Simulation summary

Crystal  Symmetry  System  Functional  Remark  Formation energy [eV]
double perovskite Ca2FeSbO6  -  neutral Sb-on-Fe antisite defect (Sb_Fe), 40-atom cell, from the pure elements  GAM  not the ground state; doubtful: it includes the strain energy of another functional's geometry  0.5
PdAuO2  P6_3/mmc  neutral Pd-on-Au antisite defect (Pd_Au), 32-atom cell, from the pure elements  PBEsol  -  -0.3
Sc4ZrCu5  P4/mmm  neutral Zr vacancy (V_Zr), 40-atom cell, from the pure elements  PET-OMat-S (machine-learned potential)  -  1.9
AuCu3  I4/mmm  neutral Cu vacancy (V_Cu) (site 1 of 2), 32-atom cell, Cu-rich  r2SCAN+SOC  -  0.9